Calculated properties

[HSE06] Co1 In1 Mn2 N1 (P4/mmm, tetragonal), (001) in-plane biaxial strain of +1%: maximum site-projected spin moment = 3.416 μ_B
[LDA] tetramanganese nitride (Mn4N) (Pm-3m, cubic), (110) in-plane biaxial strain of -1.5%: electronic density of states near the Fermi level (within about 0.2 eV) = 0.905 states/eV per atom, spin polarisation of the electronic states near the Fermi level = 52.26 %, maximum site-projected spin moment = 2.513 μ_B, magnetocrystalline anisotropy energy (positive for an easy axis) = 0.003 meV per atom, MAE density (easy axis if positive) = 0.055 MJ/m³, orbital contribution to the magnetic moment of the most magnetic element = 0.015 μ_B [lab value: Mn4N (Pm-3m): magnetic anisotropy constant = 0.16 MJ/m³ (uniaxial Ku, epitaxial (100) film on MgO(001), c/a 0.99, pulsed laser deposition film); unstrained Mn4N (antiperovskite, Pm-3m): ordered moment = 3.53 μB (powder, for Mn, 300 K, corner site Mn(I), neutron diffraction)]
[HSE06] TaTi4S6Se4 (P3m1): electronic density of states near the Fermi level (within about 0.4 eV) = 0.223 states/eV per atom
[HSE06+D3(BJ)] Se6 Sn2 Zr1 (P-31m, trigonal) (remark: doubtful: it includes the strain energy of another functional's geometry): formation energy from the elements = -0.73 eV per atom
[HSE12+SOC] Cu1 Ga2 Zn1 (Cmcm, orthorhombic), (010) in-plane biaxial strain of -2%: electronic density of states near the Fermi level (within about 0.2 eV) = 0.226 states/eV per atom, E(ε) − E(0) = 5.715 meV per atom, avg. in-plane stress (+ = tension) = -2.389 GPa
[r2SCAN+D3(BJ)] cyclododecasulfur (sulfur), (010) in-plane biaxial strain of +2.4%: largest S–ligand distance in the first coordination shell = 2.053 Å, lattice strain perpendicular to the (010) planes = -0.773 %
[optB88-vdW] Ag2 Si3 (P6_3/mmc, hexagonal): electronic density of states near the Fermi level (within about 0.2 eV) = 0.359 states/eV per atom
[vdW-DF2] ordered Ta0.5Nb0.5N (Imm2, orthorhombic), (001) biaxial strain, ε∥ = -3%, ε⊥ = 0: effective mass of electrons = 0.46 mₑ
[PET-MAD-S 1.6 (machine-learned potential)] Pb2MoWO8 (I-4) (remark: without LO-TO splitting): highest optical phonon frequency at Γ = 907 cm⁻¹
[MS-PBEl] Cd5 Hg2 Se7 (R3m, rhombohedral) (remark: doubtful: it includes the strain energy of another functional's geometry): formation energy from the elements = -0.47 eV per atom
[HSEsol] ordered Zr0.8Ti0.2Zn (P4/mmm, tetragonal): calculated band-gap energy = 0.00 eV
[optB88-vdW] C2 Cr2 Hf3 N3 (R3m, rhombohedral): electronic density of states near the Fermi level (within about 0.2 eV) = 0.432 states/eV per atom, spin polarisation of the electronic states near the Fermi level = 40.22 %, maximum site-projected spin moment = 1.913 μ_B
[PBEsol] Fe3 Pt8 (C2/m, monoclinic): lowest optical phonon frequency at Γ (imaginary shown as negative) = 62.08 cm⁻¹
[r2SCAN] Pb7 S1 Se5 Te1 (R3m, rhombohedral), +3% uniaxial deformation along [0001]: V/N = 30.1 Å^3/atom
[MACE-MPA-0 (machine-learned potential)] Fe1 O6 Sb2 Sr1 (R3, rhombohedral): Voigt–Reuss–Hill shear modulus = 14.55 GPa, Young's modulus (Voigt–Reuss–Hill average) = 38.67 GPa, second-order elastic constant C11 = 80.28 GPa, second-order elastic constant C12 = 52.82 GPa, second-order elastic constant C13 = 17.66 GPa, second-order elastic constant C33 = 41.05 GPa
[WC] cupric oxide (CuO) (Cmce, orthorhombic): electronic density of states near the Fermi level (within about 0.4 eV) = 0.727 states/eV per atom